Simulation summary

cadmium(II) iodide (CdI2), two-dimensional structure, under an in-plane biaxial strain of +1.6% by hybrid DFT (HSE06) => electron affinity 3.49 eV
monoclinic MgMn2Ga7Sn2 (C2/c) by DFT-PBE => cell volume per atom 18.3 Å^3/atom
monoclinic Mn3Ni2Ga7 (C2/c) by DFT-PBE => lattice constant a 8.600 angstrom, lattice constant b 9.531 angstrom, unit-cell edge length c 8.893 angstrom, conventional unit cell angle β 93.40 deg
trigonal ordered Na0.5Li0.5S (P3m1), (0001)-plane biaxial strain: +0.5% by TASK => hole effective mass mh* harmonically averaged over directions 1.301 mₑ